Formula & Symmetry & System & Functional & Remark & Result \\
\hline
Ti$_2$WC$_2$ & R3m & - & rVV10 & - & energy of formation -0.62 eV/atom \\
TiNb2C2 & C2/c & - & SG4 & doubtful: it includes the strain energy of another functional's geometry & energy of formation -0.69 eV/atom \\
ordered Sn$_{0.5}$GeSi$_{1.5}$N$_4$ & R3m & $\mathrm{Bi_{Ge}}$ (4-fold site), 1/4 substitution & N12 & - & calculated widest gap near the Fermi level 0.630 eV; calculated gap between filled and empty levels 0.000 eV \\
Y$_5$Ru$_4$Ga & P4/mmm & - & HSE & - & density of states within about 0.4 eV of the Fermi level 0.469 states/eV per atom \\